Simulation summary

| crystal | system | method | remark | initial-state O 1s core-level binding energy shift relative to the O average in the defect-free film [eV] | initial-state O 1s core-level binding energy shift relative to the same atom in the defect-free structure [eV] |
|---|---|---|---|---|---|
| amorphous indium gallium zinc oxide with an atomic ratio of In:Ga:Zn = 1:2:1 | O atom (bonded to 1 In, 1 Ga and 1 Zn; 3.04 Å from the defect) at an O vacancy holding two H (charge +2; as one H on metal and a hydroxyl; the missing O was bonded to 1 In, 1 Ga and 1 Zn; nearest metals Zn at 1.9 Å, Ga at 2.1 Å, In at 2.9 Å, Ga at 3.3 Å and Ga at 3.3 Å) | DFT (r2SCAN) | not checked against measurements; a learned potential made the glass; without the cell's charged background, about 0.2 eV higher per unit of positive charge; with the core hole its sign may differ | 0.59 | 0.35 |
| amorphous In-Ga oxide (In:Ga = 1:5) | O atom (bonded to 1 In and 2 Ga; 3.67 Å from the defect) at an O vacancy holding one H (charge +1; as H on metal; the missing O was bonded to 1 In and 2 Ga; nearest metals Ga at 1.6 Å, In at 2.3 Å, Ga at 2.7 Å, Ga at 2.9 Å and Ga at 3.2 Å) | DFT (r2SCAN) | not checked against measurements; a learned potential made the glass; includes a lasting rearrangement of the glass; without the cell's charged background, about 0.2 eV higher per unit of positive charge; with the core hole its sign may differ | 0.07 | 0.35 |
| a-GaZnO (Ga:Zn = 5:1) | O atom (bonded to 3 Ga; to 4 Ga without the defect; 3.03 Å from the defect) at an O vacancy holding one H (charge -1; as H on metal; the missing O was bonded to 3 Ga; nearest metals Ga at 1.9 Å, Ga at 2.0 Å, Ga at 2.5 Å, Ga at 2.9 Å and Zn at 3.0 Å) | DFT (r2SCAN) | not checked against measurements; a learned potential made the glass; metals trap two of the electrons; includes a lasting rearrangement of the glass; without the cell's charged background, about 0.2 eV higher per unit of positive charge; with the core hole its sign may differ | -0.44 | -0.77 |
| a-InZnO (In:Zn = 1:3) | O atom (bonded to 1 In and 2 Zn; 2.72 Å from the defect) at interstitial H (charge +1; as a hydroxyl; nearest metals Zn at 2.2 Å, Zn at 2.5 Å, In at 2.7 Å, In at 2.8 Å and Zn at 2.8 Å) | DFT (r2SCAN) | not checked against measurements; a learned potential made the glass; without the cell's charged background, about 0.2 eV higher per unit of positive charge; with the core hole its sign may differ | -0.16 | 0.08 |
| amorphous indium gallium zinc oxide with an atomic ratio of In:Ga:Zn = 1:3:2 | O atom (bonded to 2 In, 1 Ga and 1 Zn; 3.36 Å from the defect) at interstitial H (charge -1; as H on metal; nearest metals Zn at 1.6 Å, Ga at 1.9 Å, Ga at 2.7 Å, Zn at 2.7 Å and Zn at 3.6 Å) | DFT (r2SCAN) | not checked against measurements; a learned potential made the glass; usually not the lowest form at this charge; without the cell's charged background, about 0.2 eV higher per unit of positive charge; with the core hole its sign may differ | -0.29 | -0.10 |
| amorphous indium gallium zinc oxide with an atomic ratio of In:Ga:Zn = 2:3:1 | O atom (bonded to 1 In and 2 Ga; 2.68 Å from the defect) at an O vacancy (charge +2; the missing O was bonded to 1 In and 2 Ga; nearest metals In at 2.0 Å, Ga at 2.3 Å, Ga at 2.5 Å, Ga at 3.5 Å and Ga at 3.7 Å) | DFT (r2SCAN) | not checked against measurements; a learned potential made the glass; includes a lasting rearrangement of the glass; without the cell's charged background, about 0.2 eV higher per unit of positive charge; with the core hole its sign may differ | -0.30 | -0.04 |
| amorphous indium gallium zinc oxide with an atomic ratio of In:Ga:Zn = 3:2:1 | O atom (bonded to 1 In and 2 Ga; 2.75 Å from the defect) at an O vacancy holding one H (charge -1; as H on metal; the missing O was bonded to 2 In and 2 Ga; nearest metals Ga at 1.7 Å, Ga at 1.9 Å, In at 2.9 Å, In at 3.4 Å and In at 3.4 Å) | DFT (r2SCAN) | not checked against measurements; a learned potential made the glass; it may ionize in a larger cell; metals trap two of the electrons, and in HSE06 such forms are almost never as stable as charge +1; includes a lasting rearrangement of the glass; without the cell's charged background, about 0.2 eV higher per unit of positive charge; with the core hole its sign may differ | 0.28 | 0.14 |
| amorphous Ga-Zn oxide (Ga:Zn = 1:5) | O atom (bonded to 4 Zn; 3.75 Å from the defect) at interstitial H (charge -1; as a hydroxyl; nearest metals Zn at 2.3 Å, Zn at 2.3 Å, Zn at 2.4 Å, Zn at 2.4 Å and Zn at 2.5 Å) | DFT (r2SCAN) | not checked against measurements; a learned potential made the glass; it may ionize in a larger cell; metals trap two of the electrons, and in HSE06 such forms are almost never as stable as charge +1; includes a lasting rearrangement of the glass; without the cell's charged background, about 0.2 eV higher per unit of positive charge; with the core hole its sign may differ | -0.15 | -0.07 |
| amorphous InGaZnO4 (cooled at 270 K/ps) | O atom (bonded to 2 Ga and 1 Zn; 3.01 Å from the defect) at an O vacancy with one H 4.0 Å away (charge -1; as H on metal; the missing O was bonded to 2 In and 1 Ga; the metals nearest to the vacant site are Zn at 1.7 Å, In at 2.0 Å, In at 2.5 Å, Zn at 3.0 Å and Ga at 3.5 Å) | DFT (r2SCAN) | not checked against measurements; a learned potential made the glass; it may ionize in a larger cell; metals trap two of the electrons, and in HSE06 such forms are almost never as stable as charge +1; without the cell's charged background, about 0.2 eV higher per unit of positive charge; with the core hole its sign may differ | -0.11 | -0.14 |
| a-GaZnO (Ga:Zn = 2:1) | O atom (bonded to 3 Ga; 1.74 Å from the defect) at interstitial H (charge +1; as a hydroxyl; nearest metals Zn at 2.4 Å, Ga at 2.5 Å, Ga at 2.8 Å, Ga at 2.8 Å and Ga at 2.9 Å) | DFT (r2SCAN) | not checked against measurements; a learned potential made the glass; includes a lasting rearrangement of the glass; without the cell's charged background, about 0.2 eV higher per unit of positive charge; with the core hole its sign may differ | 0.34 | 0.43 |
| amorphous indium gallium zinc oxide with an atomic ratio of In:Ga:Zn = 2:1:1 | O atom (bonded to 2 In, 1 Ga and 1 Zn; to 2 In and 1 Ga without the defect; 2.52 Å from the defect) at an O vacancy with one H 2.1 Å away (charge -1; as H on metal; the missing O was bonded to 2 Ga and 1 Zn; the metals nearest to the vacant site are Ga at 1.6 Å, Zn at 1.9 Å, Ga at 1.9 Å, Ga at 2.7 Å and Zn at 3.4 Å) | DFT (r2SCAN) | not checked against measurements; a learned potential made the glass; it may ionize in a larger cell; metals trap two of the electrons, and in HSE06 such forms are almost never as stable as charge +1; without the cell's charged background, about 0.2 eV higher per unit of positive charge; with the core hole its sign may differ | -0.45 | 0.18 |
| amorphous In-Ga-Zn oxide (In:Ga:Zn = 1:3:6) | O atom (bonded to 2 Ga and 1 Zn; 3.39 Å from the defect) at interstitial H (charge +1; as a hydroxyl; nearest metals Ga at 2.5 Å, Zn at 2.6 Å, In at 3.0 Å, Zn at 3.0 Å and Zn at 3.1 Å) | DFT (r2SCAN) | not checked against measurements; a learned potential made the glass; without the cell's charged background, about 0.2 eV higher per unit of positive charge; with the core hole its sign may differ | -0.03 | 0.06 |
| amorphous indium gallium zinc oxide with an atomic ratio of In:Ga:Zn = 2:1:2 | O atom (bonded to 3 In and 1 Zn; 3.07 Å from the defect) at an O vacancy (charge +2; the missing O was bonded to 2 In and 1 Zn; nearest metals In at 2.2 Å, In at 2.3 Å, Zn at 2.5 Å, Zn at 2.9 Å and Ga at 3.5 Å) | DFT (r2SCAN) | not checked against measurements; a learned potential made the glass; without the cell's charged background, about 0.2 eV higher per unit of positive charge; with the core hole its sign may differ | 0.58 | 0.54 |
| amorphous In-Zn oxide (In:Zn = 2:1) | O atom (bonded to 3 In; 1.84 Å from the defect) at an O vacancy holding two H (charge +2; as one H on metal and a hydroxyl; the missing O was bonded to 4 In; nearest metals In at 2.1 Å, In at 2.3 Å, In at 2.3 Å, In at 2.7 Å and Zn at 3.7 Å) | DFT (r2SCAN) | not checked against measurements; a learned potential made the glass; without the cell's charged background, about 0.2 eV higher per unit of positive charge; with the core hole its sign may differ | 0.55 | 0.37 |
| amorphous In-Ga oxide (In:Ga = 1:1) | O atom (bonded to 2 In and 1 Ga; 3.85 Å from the defect) at two interstitial H from a split H2 (charge 0; as one H on metal and a hydroxyl; the metals nearest to either H are In at 1.8 Å, Ga at 2.3 Å, In at 2.7 Å, In at 2.7 Å and In at 2.8 Å) | DFT (r2SCAN) | not checked against measurements; a learned potential made the glass; with the core hole its sign may differ | -0.46 | -0.10 |
| amorphous indium gallium zinc oxide with an atomic ratio of In:Ga:Zn = 5:1:6 | O atom (bonded to 2 In, 1 Ga and 1 Zn; 3.08 Å from the defect) at an O vacancy holding one H (charge -1; as H on metal; the missing O was bonded to 3 In and 1 Ga; nearest metals In at 2.2 Å, In at 2.6 Å, Ga at 2.7 Å, In at 2.8 Å and In at 3.3 Å) | DFT (r2SCAN) | not checked against measurements; a learned potential made the glass; it may ionize in a larger cell; metals trap two of the electrons, and in HSE06 such forms are almost never as stable as charge +1; without the cell's charged background, about 0.2 eV higher per unit of positive charge; with the core hole its sign may differ | 0.06 | -0.01 |